DFT results

gallium nitride, Mn-Cd pair (Mn<sub>Ga</sub>–Cd<sub>Ga</sub>), charge 0, spin 3/2, about Cs symmetry, nucleus: Mn with 4 N at 1.79 to 1.94 Å, part of the defect and with the most spin
functional: DD-PBE0 on HSE06 geometries
remark: not checked against measurements; the sign means little, as η is near 1
⁵⁵Mn quadrupole coupling constant C<sub>Q</sub>: 70.2 MHz